- molybdenum monocarbide (P63/mmc), (10-10) slab, 10.0 Å thin film: PBEsol γ_surf 2.5 J/m^2
- Al2PSb (P3m1), (11-20) slab, 8.2 Å thin film: WC (remark: doubtful: it includes the strain energy of another functional's geometry) γ_surf 0.6 J/m^2
- metallic silver (R-3m), (0001) slab, 21.3 Å thin film: vdW-DF-cx (remark: doubtful: it includes the strain energy of another functional's geometry) γ_surf 1.2 J/m^2 [experiment: Ag (Fm-3m): mean surface energy = 1.14 J/m² (crystal-vapour)]
- Sc5InN6 (Cmmm), (010) slab, 6.8 Å thin film: PBE γ_surf 1.2 J/m^2
- Al2SiO5 (Cmcm), (001) slab, 4.5 Å thin film: MACE-MPA-0 (machine-learned potential) γ_surf 1.7 J/m^2
- CsFe2As2 (I4/mmm), (101) slab, 7.2 Å thin film: PBEsol γ_surf 0.9 J/m^2
- InGaAlAs3 (P3m1), (11-20) slab, 6.2 Å thin film: MACE-MPA-0+D3(BJ) (machine-learned potential) γ_surf 0.8 J/m^2
- yttrium orthoniobate (P2/c), (001) slab, 5.3 Å thin film: SevenNet-0 (machine-learned potential) γ_surf 0.8 J/m^2